Crystal, Symmetry, Case, Functional, Remark, Result
MoTi4(100) surface, #87, 7.2 Å film, HISS, -, vacuum work function 3.7 eV
BiGaSr(100) surface, #62, 12.5 Å film, HSE06 hybrid DFT, doubtful: it includes the strain energy of another functional's geometry, surface energy 0.7 J/m²
corundum-type V2O3, R-3c, -, GGA-PBEsol, -, net spin moment 0.4 Bohr magnetons per atom
La8Ge5Bi, I-4, "neutral Ge vacancy (site 1 of 2), 28-atom cell", GGA-PBEsol, -, electronic DOS in a window of about ±0.4 eV centered on the Fermi energy 0.832 states/eV per atom
Pt2PdSb2(10-11) surface, #166, 10.3 Å film, HSEsol, doubtful, electronic DOS in a window of about ±0.2 eV centered on the Fermi energy 0.303 states/eV per atom
MoPt2, Immm, "(001) surface, 8.3 Å film", r2SCAN meta-GGA, -, vacuum work function 5.5 eV
In4Pd3Pt, #166, "neutral vacancy on the indium sublattice (next to 5 Pd and 3 Pt), 32-atom cell", r2SCAN meta-GGA, -, electronic DOS in a window of about ±0.4 eV centered on the Fermi energy 0.339 states/eV per atom
InPtMg2Sr(100) surface, #107, 8.7 Å film, SOGGA, -, vacuum work function 3.3 eV
ZnTe, P6422, "Sc substituting for Zn, 1 in 12", TASK, "doubtful: the moment doesn't fit the electron count, so bands are partly filled on this k-mesh", total spin magnetic moment of the cell 0.705 Bohr magnetons; largest local magnetic moment (spin contribution) 0.516 Bohr magnetons
Ag2CO3, #174, "indium on the carbon site (site 3 of 3), 1 in 6", EV93, -, total spin magnetic moment of the cell 1.001 Bohr magnetons; largest local magnetic moment (spin contribution) 0.066 Bohr magnetons
Pd8Sc2Te, #123, "tantalum on the scandium site, 1 in 6", GGA-PBEsol, -, electronic DOS in a window of about ±0.4 eV centered on the Fermi energy 0.276 states/eV per atom
AgAuF5, #15, "cadmium on the silver site, 1 in 4", rev-vdW-DF2, -, total spin magnetic moment of the cell 1 Bohr magnetons; largest local magnetic moment (spin contribution) 0.358 Bohr magnetons
InBiS3, #62, -, GGA-PBEsol, -, Debye temperature derived from elastic moduli 196.2 K
BiSc2Se, #166, "titanium on the scandium site, 1 in 14", MACE-MPA-0 (machine-learned potential), -, substitutional energy 1.3 eV
Ga6PdPtBa2, #166, "aluminum on the gallium site, 1 in 18", r2SCAN meta-GGA, -, electronic DOS in a window of about ±0.4 eV centered on the Fermi energy 0.258 states/eV per atom
filled skutterudite Ru4BaSb12, -, -, GGA-PBEsol, -, electronic DOS in a window of about ±0.4 eV centered on the Fermi energy 0.632 states/eV per atom